Simulation summary

Crystal; Symmetry; System; Functional; Remark; Result
La3NiPt3; Imm2; (100) surface plane, 10.1 Å film; PBEsol; -; DOS within ~0.2 eV of E_F 0.686 states/eV per atom
Mg4Pd2Sr; P42/mnm; Pd-site Ni (Ni_Pd), 1 in 8; r2SCAN; -; substitution energy E_sub 1.60 eV
La2Pd2Sn; -; (100) surface slab, about 12 Å thick (on the ordered crystal's own axes), with Y for the outermost La; r2SCAN; -; work function 3.14 eV
CoGeMn2; F-43m; Co-site Pd (Pd_Co), 1 in 8; PBEsol; doubtful; "DOS within ~0.4 eV of E_F 0.792 states/eV per atom; spin polarization ratio near the Fermi energy 62.63 %; net magnetic moment of the simulation cell (spin only) 25 μB; maximum local spin moment 2.712 μB"